Computed values

At the r2SCAN+rVV10 level, the reaction GaCH3(g) + H* → GaH(CH3)* (insertion in a surface bond) at a surface Si atom on Si(111)-H surface (cell cross-section 1.15 nm² parallel to the surface) shows a d(Ga–Si) at the TS (bond formed) of 2.34 angstrom, a d(Ga–H) at the TS (bond formed) of 1.83 angstrom, a d(Si–H) at the TS (bond cleaved) of 1.81 angstrom and a lower bound on the size of the imaginary frequency along the reaction coordinate at the TS of 142 cm⁻¹.